First-principles data

orthorhombic CoGe3Pd5 in Amm2 by DFT-r2SCAN → energy of formation -0.40 eV per atom
orthorhombic AuCo5Sn2 in Amm2 by DFT-PBEsol → energy of formation 0.11 eV per atom
hexagonal Si2W in P6_422 by DFT-PBEsol (remark: doubtful: it includes the strain energy of another functional's geometry) → energy of formation -0.37 eV per atom [experimental value: Si2W (I4/mmm): formation enthalpy = -22.2 kcal/mol (298 K)]
trigonal C5GePb6 in P3m1 by rev-vdW-DF2 → energy of formation 1.32 eV per atom
monoclinic As4Mg4RbY in P2/m by DFT-PBEsol → energy of formation -0.76 eV per atom
tetragonal AlAuSeTe in P4/nmm by DFT-PBEsol → energy of formation -0.16 eV per atom
rhombohedral Na2NbO6Ta in R3 by SevenNet-0 (machine-learned potential) → energy of formation -2.57 eV per atom
Hf4Cr2BN in P-3m1 by DFT-PBE → energy of formation -0.27 eV per atom
hexagonal AsKSn in P6_3/mmc by DFT (LDA) → energy of formation -0.22 eV per atom
IrCo2Ni in P4/mmm by DFT-PBEsol (remark: not the ground state) → energy of formation 0.08 eV per atom
cubic SnTi3 in Fm-3m by DFT-r2SCAN → energy of formation -0.27 eV per atom
trigonal C2SiTa in P3m1, P3m1 configuration, 12% heteroatomic pairs by DFT-PBE (remark: doubtful: it includes the strain energy of another functional's geometry) → energy of formation -0.05 eV per atom